Computed values

Within DFT (r2SCAN), Al–Si co-doped polar o-phase ZrO2 (Pca2_1) with Al on 6.25% and Si on 3.12% of cation sites, compensated by vacancies on 1.56% of O sites (zero external stress, one Zr29Al2SiO63 SQS supercell, one domain, index 1 for the long axis and 3 for the polar axis, pointing along P relative to fluorite) (remark: not checked against measurements; the polar phase is strongly distorted) is found to have a piezo coefficient d33 of -1.4 pm/V, a piezo coefficient d31 of -1.1 pm/V, a piezo coefficient d32 of -3.3 pm/V, a piezo coefficient d15 of -6.4 pm/V, a piezo coefficient d24 of 14.0 pm/V and a d33,f (clamped film, along c) of -2.96 pm/V.